DFT results

[r²SCAN with the coupling to phonons] Mo2Tc (I4/mmm): Sommerfeld coefficient γ in r2SCAN = 13.11 mJ/(mol K²)
[r²SCAN with the coupling to phonons] Mo3C2 (C2/m): Sommerfeld coefficient γ in r2SCAN = 15.92 mJ/(mol K²)
[r²SCAN with the coupling to phonons] SrCuAl3 (I4mm): Sommerfeld coefficient γ in r2SCAN = 5.34 mJ/(mol K²)
[r²SCAN with the coupling to phonons] B₄Mg₃O (P3m1): Sommerfeld coefficient γ in r2SCAN = 6.74 mJ/(mol K²)
[r²SCAN with the coupling to phonons] HfN₄TaTi₂ (P-3m1): Sommerfeld coefficient γ in r2SCAN = 7.71 mJ/(mol K²)
[r²SCAN with the coupling to phonons] La₂PbSe (P4/mmm): Sommerfeld coefficient γ in r2SCAN = 2.19 mJ/(mol K²)
[r²SCAN with the coupling to phonons] Zr2Nb4In (Cmmm): Sommerfeld coefficient γ in r2SCAN = 61.84 mJ/(mol K²)
[r²SCAN with the coupling to phonons] Hf₆MoZn₅ (Cmmm): Sommerfeld coefficient γ in r2SCAN = 24.65 mJ/(mol K²)
[r²SCAN with the coupling to phonons] C₆Hf₅Ta (C2/m): Sommerfeld coefficient γ in r2SCAN = 5.64 mJ/(mol K²)
[r²SCAN with the coupling to phonons] Nd7Th (Fm-3m): Sommerfeld coefficient γ in r2SCAN = 47.94 mJ/(mol K²)
[r²SCAN with the coupling to phonons] MgP₄Zr₃ (Pm-3m): Sommerfeld coefficient γ in r2SCAN = 8.11 mJ/(mol K²)
[r²SCAN with the coupling to phonons] Cu₂InLa₂ (P4/mbm): Sommerfeld coefficient γ in r2SCAN = 13.80 mJ/(mol K²)
[r²SCAN with the coupling to phonons] AlSnSr (P3m1): Sommerfeld coefficient γ in r2SCAN = 2.80 mJ/(mol K²)
[r²SCAN with the coupling to phonons] B1 ScSe: Sommerfeld coefficient γ in r2SCAN = 6.94 mJ/(mol K²)
[r²SCAN with the coupling to phonons] Sc6As5Se (C2/m): Sommerfeld coefficient γ in r2SCAN = 5.99 mJ/(mol K²)
[r²SCAN with the coupling to phonons] RhSnZr (F-43m): Sommerfeld coefficient γ in r2SCAN = 24.74 mJ/(mol K²)
[r²SCAN with the coupling to phonons] In₁₁S₁₆ (P-4m2): Sommerfeld coefficient γ in r2SCAN = 13.52 mJ/(mol K²)
[r²SCAN with the coupling to phonons] HfMo₆Nb₅ (P4/mmm): Sommerfeld coefficient γ in r2SCAN = 37.70 mJ/(mol K²)
[r²SCAN with the coupling to phonons] B₂N₂Ti₃ (R-3m): Sommerfeld coefficient γ in r2SCAN = 6.49 mJ/(mol K²)
[r²SCAN with the coupling to phonons] NO₅Sc₆ (C2/m): Sommerfeld coefficient γ in r2SCAN = 14.05 mJ/(mol K²)
[r²SCAN with the coupling to phonons] BeCo₃Si₄ (C2/m): Sommerfeld coefficient γ in r2SCAN = 13.24 mJ/(mol K²)
[r²SCAN with the coupling to phonons] Li₂NiSi (F-43m): Sommerfeld coefficient γ in r2SCAN = 5.05 mJ/(mol K²)
[r²SCAN with the coupling to phonons] Hf₆STe₂ (P-3m1): Sommerfeld coefficient γ in r2SCAN = 7.10 mJ/(mol K²)
[r²SCAN with the coupling to phonons] Ge₄In₃PdRh₂ (I4/mmm): Sommerfeld coefficient γ in r2SCAN = 6.92 mJ/(mol K²)